Computed values

ωB97M-V//ωB97X-D3(BJ) gives the gas-phase dissociation WPhF5⁺ (rearranged) → WPhF4⁺ + F (remark: not checked against measurements) a dissociation energy (T = 0 K) of 2.95 eV.